Calculated properties

With AM05, we obtain for a neutral vacancy on the C sublattice in Ge4SiC (I-4m2) (30-atom supercell, elemental reference states) (remark: doubtful: it includes the strain energy of another functional's geometry) a formation energy of -1.2 eV. Calculations on the neutral Cu interstitial in Ge5Si (C2) (48-atom simulation cell, Si-rich chemical potentials) with PET-OMat-S (machine-learned potential) yield a formation energy of 0.5 eV. With hybrid DFT (HSE06), we obtain for a neutral vacancy on the Ag sublattice (5-fold site) in Ca2Ag3AlSn4 (P-4m2) (30-atom supercell, elemental reference states) (remark: doubtful: it includes the strain energy of another functional's geometry) a formation energy of 0.4 eV. Calculations on the neutral In self-interstitial in SrPtIn4 (P2_1/m) (24-atom supercell, elemental reference states) with OFR2 (remark: doubtful: it includes the strain energy of another functional's geometry) yield a formation energy of 1.7 eV. With DFT (LDA), we obtain for a neutral vacancy on the Mo sublattice (site 4 of 7) in WMo7N4 (Pmm2) (24-atom supercell, elemental reference states) (remark: doubtful: it includes the strain energy of another functional's geometry) a formation energy of 2.0 eV. With hybrid DFT (HSE06), we obtain for the neutral Sn self-interstitial in CdSnCl6 (R-3) (32-atom supercell, elemental reference states) (remark: doubtful: it includes the strain energy of another functional's geometry) a formation energy of 0.5 eV. Calculations on a neutral vacancy on the Ta sublattice in TaNbSi2P2 (P4mm) (24-atom supercell, elemental reference states) with BLYP (remark: doubtful: it includes the strain energy of another functional's geometry) yield a formation energy of 3.2 eV. With DFT (r2SCAN), we obtain for a neutral vacancy on the S sublattice in HfSiS (P4/nmm) (24-atom supercell, elemental reference states) a formation energy of 3.9 eV.